monoclinic hafnia [P2₁/c], carbon–lanthanum complex (C(O)–La(Hf)), charge +2, spin 1/2, on the O site with 3 Hf at a mean 2.08 Å, about C1 symmetry, nucleus: O with 1 C at 1.42 Å and 3 Hf at 2.21 to 2.34 Å, 1.42 Å from the atom with the most spin; DD-PBE0 on HSE06 geometries; ¹⁷O isotropic hyperfine coupling constant: -11.1 MHz; ¹⁷O anisotropic HFCC A_aniso (A∥ = A_iso + 2A_aniso): -13.9 MHz; C_Q(¹⁷O): -7.70 MHz; local spin population from Voronoi analysis: 0.084 electrons